Within B2GP-PLYP-D3(BJ)//ωB97X-D3(BJ), the gas-phase dissociative electron attachment e⁻ + Mg(OH)(hfac) → Mg(hfac) + OH⁻ (hfac: hexafluoroacetylacetonato) (remark: not checked against measurements) is found to have a 0 K thermochemical threshold energy of 3.06 eV. Within ωB97M-V//ωB97X-D3(BJ), the gas-phase dissociative ionization e⁻ + MoO2H(iPr-amd) → MoO2(iPr-amd)⁺ + H + 2 e⁻ (iPr-amd: N,N'-diisopropylacetamidinato) (remark: not checked against measurements) is found to have a 0 K thermochemical threshold energy of 9.57 eV. Within B2GP-PLYP-D3(BJ)//ωB97X-D3(BJ), the gas-phase dissociative ionization e⁻ + Cu(nacnac)(SMe2) → Cu(nacnac)⁺ + Me2S + 2 e⁻ (nacnac: N,N'-dimethyl-2,4-pentanediiminato) (remark: not checked against measurements; spin-contaminated) is found to have a 0 K thermochemical threshold energy of 7.90 eV. the gas-phase dissociative electron attachment e⁻ + SeMe(NHtBu) → SeMe⁻ + NHtBu was studied in PBE0-D3(BJ)//ωB97X-D3(BJ) (remark: not checked against measurements), where its 0 K thermochemical threshold energy equals 0.60 eV. Within B2GP-PLYP-D3(BJ)//ωB97X-D3(BJ), the gas-phase dissociative ionization e⁻ + VCp(OH) → V(OH) + Cp⁺ + 2 e⁻ (remark: not checked against measurements) is found to have a 0 K thermochemical threshold energy of 12.87 eV. Within PBE0-D3(BJ)//ωB97X-D3(BJ), the gas-phase dissociative ionization e⁻ + LaH(iPr)2 → La(iPr)2⁺ + H + 2 e⁻ (remark: not checked against measurements) is found to have a 0 K thermochemical threshold energy of 7.20 eV. Within r²SCAN-D4//ωB97X-D3(BJ), the gas-phase dissociative ionization e⁻ + NiH(iPr-amd) → NiH⁺ + iPr-amd + 2 e⁻ (iPr-amd: N,N'-diisopropylacetamidinato) (remark: not checked against measurements) is found to have a 0 K thermochemical threshold energy of 11.76 eV. the gas-phase dissociative ionization e⁻ + SiMe3(hfac) → SiMe2(hfac) + CH3⁺ + 2 e⁻ (hfac: hexafluoroacetylacetonato) was studied in ωB97M-V//ωB97X-D3(BJ) (remark: not checked against measurements), where its 0 K thermochemical threshold energy equals 11.27 eV. the gas-phase ion-pair formation e⁻ + SiI(OMe)3 → Si(OMe)3⁺ + I⁻ + e⁻ was studied in CCSD(T)//ωB97X-D3(BJ) (remark: not checked against measurements), where its 0 K thermochemical threshold energy equals 6.66 eV. Within CCSD(T)//ωB97X-D3(BJ), the gas-phase dissociative electron attachment e⁻ + ScCl2(NHtBu) → ScCl2⁻ + NHtBu (remark: not checked against measurements; spin-contaminated) is found to have a 0 K thermochemical threshold energy of 2.85 eV. Within B2GP-PLYP-D3(BJ)//ωB97X-D3(BJ), the gas-phase dissociative ionization e⁻ + RuH(hfac)(CO)2 → RuH(hfac)(CO)⁺ + CO + 2 e⁻ (hfac: hexafluoroacetylacetonato) (remark: not checked against measurements) is found to have a 0 K thermochemical threshold energy of 11.26 eV. the gas-phase ion-pair formation e⁻ + SnH(NMe2)2 → SnH(NMe2)⁻ + NMe2⁺ (rearranged) + e⁻ was studied in PBE0-D3(BJ)//ωB97X-D3(BJ) (remark: not checked against measurements), where its 0 K thermochemical threshold energy equals 6.22 eV. the gas-phase dissociative electron attachment e⁻ + InMe2(nBu) → InMe2 + nBu⁻ was studied in CCSD(T)//ωB97X-D3(BJ) (remark: not checked against measurements), where its 0 K thermochemical threshold energy equals 2.59 eV. the gas-phase ion-pair formation e⁻ + CuCp(OH) → Cu(OH)⁻ + Cp⁺ + e⁻ was studied in CCSD(T)//ωB97X-D3(BJ) (remark: not checked against measurements), where its 0 K thermochemical threshold energy equals 9.70 eV. the gas-phase dissociative electron attachment e⁻ + GaMe3(thf) → GaMe3⁻ + THF (thf: tetrahydrofuran) was studied in r²SCAN-D4//ωB97X-D3(BJ) (remark: not checked against measurements), where its 0 K thermochemical threshold energy equals 0.68 eV. the gas-phase ion-pair formation e⁻ + Me2NNH2 → NMe2⁺ (rearranged) + NH2⁻ + e⁻ (parent molecule: 1,1-dimethylhydrazine) was studied in B2GP-PLYP-D3(BJ)//ωB97X-D3(BJ) (remark: not checked against measurements), where its 0 K thermochemical threshold energy equals 7.58 eV.